Calculated properties

rhombohedral BiMg2N in R-3m, no. 166 by PET-OMat-S (machine-learned potential) => softest optical mode frequency at q = 0 (negative if unstable) 32.86 cm-1
orthorhombic MoTiTe4 in Pmmn, no. 59 by r2SCAN+rVV10 => softest optical mode frequency at q = 0 (negative if unstable) 22.02 cm-1
La2PSe in P4/mmm by DFT (PBEsol) => softest optical mode frequency at q = 0 (negative if unstable) 82.08 cm-1, basal-plane ρe-ph at 300 K 17.98 μΩ cm, c-axis ρe-ph at 300 K 18.08 μΩ cm, dimensionless electron–phonon coupling λel-ph 0.236, electronic mean free path at T = 300 K 11.05 nm
orthorhombic CuAuZr4 in Cmmm, no. 65 by DFT (PBEsol) => softest optical mode frequency at q = 0 (negative if unstable) 55.90 cm-1
trigonal Hg5S4Te in P3m1, no. 156 by Stillinger-Weber (force field) => softest optical mode frequency at q = 0 (negative if unstable) 14.69 cm-1
MoSi2-type PdZr2, shear strain of +3% between the [110] and [001] directions by DFT (PBEsol) => softest optical mode frequency at q = 0 (negative if unstable) 113.5 cm-1
rhombohedral ZnPt3CaSr in R3m, no. 160, under 10 GPa pressure by r2SCAN meta-GGA => softest optical mode frequency at q = 0 (negative if unstable) 79.35 cm-1
tetragonal Zn5YSb in P4/mmm, no. 123 by DFT (PBEsol) => softest optical mode frequency at q = 0 (negative if unstable) -51.31 cm-1
Cd3HgTe4 in Pmm2 by HSE06 hybrid DFT => softest optical mode frequency at q = 0 (negative if unstable) 26.87 cm-1
orthorhombic PtIrNiV in Pmmm, no. 47 by HISS (remark: doubtful) => softest optical mode frequency at q = 0 (negative if unstable) 127.2 cm-1
Be2Pb2P3Sb in C2 by PET-OMat-S (machine-learned potential) => softest optical mode frequency at q = 0 (negative if unstable) 63.77 cm-1
Cu2InAlSe4 in I-4, +1.5% biaxial strain in the (001) plane by SevenNet-l3i5+D3(BJ) (machine-learned potential) => softest optical mode frequency at q = 0 (negative if unstable) 50.18 cm-1